Computed values

C8H11BO4 (P-1)
functional: HSE06 hybrid DFT
computed smallest direct band-gap energy E_g,dir: 4.52 eV
computed fundamental gap including spin–orbit effects: 4.52 eV

Au5 Cu4 Pd2 (P-1)
functional: r2SCAN meta-GGA
shortest Pd–Cu distance: 2.65 Å
shortest Cu–Au distance: 2.68 Å

C1 Te1 Zr3 (Cmcm)
functional: r2SCAN meta-GGA
electronic density of states at the Fermi level N(E_F): 0.29 per eV per atom

Cd2 Cs2 F7 Tl1 (I4/mmm)
functional: r2SCAN meta-GGA
EFG V_zz (Cd): -2.41 ×10²¹ V/m²
η_Q(Cd): 0.00